First-principles data

## Ti4N2PAs in P-6m2, hexagonal
MACE-MPA-0 (machine-learned potential) results
elastic modulus C44: 166.9 GPa
isotropic Poisson ratio (VRH): 0.272
longitudinal sound speed in the polycrystalline material: 8.215 km/s
transverse wave speed cT in a polycrystalline solid: 4.601 km/s
Debye temperature from elastic constants: 656.6 K

## LiInS2 (lithium indium disulfide) in P3m1, trigonal
PBEsol results
conduction-band effective mass: 0.56 m_0